compound	system	theory	remark	TS Ti···F distance (bond cleavage) [Å]	rigid-slab imaginary frequency at the first-order saddle point, given as a positive number [cm-1]	net Bader charge on the adsorbate in the activated complex [e]	ZPVE correction to the forward barrier height [eV]
reaction TiF4* → TiF3* + F* on Al-terminated γ-TiAl(110) precovered with 6.6 C2H5 per nm²	surface cell area 1.37 nm²	rev-vdW-DF2	the surface itself rearranges; the layer rearranges into a higher form than its reference, and a lower one may exist; may include a further rebuilding of the surface	2.80	55	-1.56	-0.01